An inhibitor layer of bis(dimethylamino)dimethylsilane (bound by SiMe2(NMe2)2 → SiC6H17N2* + ½ H2) on pristine Pt(111) (0.6 molecules per nm² in a 1.67 nm² surface cell) was studied in r2SCAN+rVV10, where its mean d_C-Pt at the adsorbate-surface interface equals 2.06 Å, its mean d_N-Pt at the adsorbate-surface interface equals 2.18 Å, its average Bader charge on each molecule's largest adsorbed fragment equals 0.33 e and its dipole moment change per cell with respect to the uninhibited surface (positive end outward = positive) equals 1.47 e Å.